WTaB2(211) (space group No. 12)
functional: r2SCAN
remark: on (211), next to Ta and W
activation barrier Ea for dissociative adsorption of N2(g) calculated with the r2SCAN functional: 0.62 eV